CoPd3 [P4/nmm], on the lattice of CoNi3 by DFT-PBEsol => polycrystalline transverse sound velocity 3.534 km s⁻¹, Debye temperature from elastic constants 544.1 K